Computed values

Task: estimate the r2SCAN result for the (100) surface of Mg2Ge5N8 (P21/m).
Answer: surface energy 1.40 J/m2

Q: What does r2SCAN give for the (111) surface of Re$_{4}$Ta$_{5}$Ti (P4/mmm)?
A: The surface energy is 3.32 J/m2.

Q: What does r2SCAN give for the (201) surface of BeH2 (P41212)?
A: The surface energy is 0.51 J/m2.

Task: estimate the r2SCAN result for the (0001) surface of LiIn5P4Te2 (R3m).
Answer: surface energy 0.07 J/m2

Task: estimate the r2SCAN result for the (111) surface of C$_{3}$Hf$_{8}$N$_{2}$ (C2/m).
Answer: surface energy 2.32 J/m2

Task: estimate the r2SCAN result for the (0001) surface of Ni$_{2}$SiSr (R$\bar{3}$m) (NM calculation).
Answer: surface energy 1.10 J/m2

Q: What does r2SCAN give for the (11$\bar{2}$2) surface of lanthanum disilicide (P6/mmm)?
A: The surface energy is 0.75 J/m2.

Task: estimate the r2SCAN result for the (001) surface of NaSrI2Br (Pnma).
Answer: surface energy 0.22 J/m2